Task: estimate the RPBE//r2SCAN+rVV10 result for the reaction O-SiH(NMe2)2* → O-SiH(NMeCH2)* + HNMe2 (hydrogen transfer between ligands; following O-H* + SiH(NMe2)3 → O-SiH(NMe2)2* + HNMe2; the grafted Si is bonded to one O of the surface) on low-cristobalite SiO2(101) with 4.9 single silanol groups per square nanometre (1.63 nm² cell) (remark: not checked against measurements; a lower path may exist).
Answer: reaction barrier 2.54 eV